Simulation summary

Within r2SCAN+rVV10, an iron substitutional on ruthenium in RuI3 (space group P63/mcm) (1 out of 6) is found to have a lattice parameter along the a axis of 6.935 Å, a lattice constant c of 6.368 Å, an average bond length at the dopant site (6 nearest neighbors) of 2.744 Å and a volume change per atom of 2.528 %.

Within HSE06, the (001) surface plane of Y5SnS4 (space group I4/m) (11.2 Å slab) (remark: doubtful: it includes the strain energy of another functional's geometry) is found to have a surface energy of 0.51 J/m^2.